Computed values

otherwise clean Si(001)-2×1, band of the Si-H stretch of SiH bonded to three Si (2 modes per cell) at the reacting site before the step H* + H* → H2(g) (at the two atoms of one dimer (Si-H and Si-H)), 2.4 nm² cell by r2SCAN+rVV10 (remark: not checked against measurements) -> infrared intensity (per cell, field normal to the surface) 26 km/mol